Simulation summary

* Al (aluminum) in Fm$\bar{3}$m: PET-OMAD, quasi-harmonic to first order (on a structure that the potential relaxed and DFT didn't) mean linear thermal expansion at 300 K by a learned potential 20.6 10⁻⁶/K, mean Grüneisen parameter at 300 K by a learned potential 2.01, thermal expansion along a at 300 K by a learned potential 20.6 10⁻⁶/K, thermal expansion along b at 300 K by a learned potential 20.6 10⁻⁶/K, thermal expansion along c at 300 K by a learned potential 20.6 10⁻⁶/K [experimental value: linear thermal expansion coefficient 23.1 10⁻⁶/K (wrought), Grüneisen parameter 2.17 (fcc), linear thermal expansion coefficient 23.6 10⁻⁶/K (wrought)]